DFT results

At the a fit to the RPA's screening (on r2SCAN's bands) level, ReO3-type scandium trifluoride shows an inverse range of the screening of 1.33 Å⁻¹. At the r2SCAN level, PdZrS2 in P3m1 shows a bulk modulus of 102 GPa.